DFT results

We ran r2SCAN+rVV10 on a top Zr atom (originally bonded to 6 F; already out on the surface, 6.4 Å from its lattice site) carrying 2 Cl (the surface has 2 F fewer) on ZrO2(-111) (monoclinic, fluorinated surface, 18.0 F/nm²) (with surface reconstruction, 1.33 nm² surface cell) (remark: the surface has many rebuilt forms, and lower ones may exist; the surface is metastable, as it has a lower form) and found that its Bader atomic charge of Zr is 2.65 e, its Σq_Bader over the ligands is -1.21 e, its outward relaxation of the Zr atom is 0.01 Å, its minimum Zr-surface bond length is 2.19 Å and its N_b(Zr–surface), remaining is 3. When the added Zr atom (originally bonded to 6 F) carrying 1 PEt3 on β-ZrF4(100) bearing one additional ZrF4 unit (1.54 nm² surface cell) is calculated with r2SCAN+rVV10 (remark: a state may be metastable), the Bader atomic charge of Zr is 2.76 e, the Σq_Bader over the ligands is 0.26 e, the outward relaxation of the Zr atom is -0.04 Å, the minimum Zr-surface bond length is 1.97 Å and the N_b(Zr–surface), remaining is 4.